Computed values

Compound & Theory & Remark & Result \\
\hline
Br in place of one Mo atom 5.0 Å below the Si-terminated tetragonal MoSi2(112) surface & rev-vdW-DF2 & this method missed its lab check on pure metals; metastable, as a structure with a displaced host atom lies lower & substitutional formation energy E$_{f}$ (μ_Br from gaseous HBr minus 1/2 H$_{2}$, μ_Mo from bulk solid Mo) 6.98 eV \\
one C atom filling a single Si vacancy in the uppermost plane of the Co/Si-terminated CoSi (100) facet & RPBE on rescaled rev-vdW-DF2 geometries & the same calculation in rev-vdW-DF2 missed its lab check on pure metals; the clean slab may be magnetic & energy cost of replacing one silicon atom by carbon, relative to gaseous CH$_{4}$ less 2 H$_{2}$ and to solid silicon 3.85 eV \\